Computed values

hydroxylated m-HfO<sub>2</sub>(-111) (2.3 terminal OH and 2.3 μ-OH per nm²), band of the Si-O stretch of O bonded to two Hf and Si (mixed with the skeletal bend at Si bonded to three C and O; one mode per cell) at the reacting site after the step O-H* + SiMe3(NMe2) → O-SiMe3* + HNMe2, 1.3 nm² per periodic cell by r²SCAN+rVV10 (remark: not checked against measurements; the product may have lower forms) -> IR intensity per cell with the field normal to the surface 220 km/mol
surface reaction Al(CH<sub>3</sub>CH(CH<sub>2</sub>)CH<sub>3</sub>)Cl(ads) → Al(CH<sub>3</sub>CH(CH<sub>2</sub>)CH<sub>3</sub>)(ads) + Cl(ads) on RuAl(100) with Al termination by r²SCAN+rVV10//rev-vdW-DF2 (remark: the same calculation in rev-vdW-DF2 missed its lab check) -> E<sub>a</sub> from the adsorbed reactant 0.68 eV
a-In-Ga-O (cation ratio In:Ga = 1:1), O atom (bonded to 2 In and 1 Ga at 1.83 to 2.12 Å), quenched, defect-free, sample ID 1 by DFT (r2SCAN) (remark: such values missed their lab check; a learned potential made the glass) -> ¹⁷O NMR quadrupolar coupling parameter C_Q 6.08 MHz, quadrupole asymmetry parameter η 0.36
NiSi (Pnma), randomly placed Si atoms on Ni sites, 12.0 per 100 lattice sites, or 24% of the Ni sites by LDA on PBEsol geometries (remark: many defects may have changed form on relaxing; a cell changed shape, which a film might not allow) -> electronic density of states at the Fermi energy, N(E<sub>F</sub>) 0.35 states/(eV atom)